DFT results

compound & case & method & result \\
\hline
vapor-phase SiHCl insertion into a bond of BCl$_{3}$ producing BCl$_{2}$SiHCl$_{2}$ & - & ωB97X-D3(BJ) & r(B···Cl) in the product (cleaved bond) 3.33 Å; residual B···Cl Mayer bond order in the product after cleavage of that bond 0.02; length of the new boron–silicon bond in the reaction product 2.01 Å; Mayer's bond order for the new boron-silicon bond in the reaction product 0.89; length of the new silicon–chlorine bond in the reaction product 2.04 Å; Mayer's bond order for the new silicon-chlorine bond in the reaction product 1.18 \\
TS of the protolysis BCl$_{2}$OCH$_{3}$(g) + CH$_{3}$OH(g) → BCl(OCH$_{3}$)$_{2}$(g) + HCl(g) & singlet path & ωB97X-D3(BJ) & interatomic distance R(B-Cl) of the cleaving bond 2.40 Å; breaking-bond B-Cl MBO 0.49; interatomic distance R(H-O) of the cleaving bond 1.11 Å; breaking-bond H-O MBO 0.56; length of the developing boron–oxygen bond 1.49 Å; Mayer bond index for the forming B-O bond 0.91 \\
activated complex through which BCl(CH$_{2}$CH$_{3}$)$_{2}$ and Zn(C$_{2}$H$_{5}$)$_{2}$ exchange ligands in the gas phase to form B(CH$_{2}$CH$_{3}$)$_{3}$ and Zn(C$_{2}$H$_{5}$)Cl & singlet path & ωB97X-D3(BJ) & interatomic distance R(B-Cl) of the cleaving bond 1.88 Å; breaking-bond B-Cl MBO 0.96; interatomic distance R(Zn-C) of the cleaving bond 2.02 Å; breaking-bond Zn-C MBO 0.81; length of the developing boron–carbon bond 2.39 Å; Mayer bond index for the forming B-C bond 0.22 \\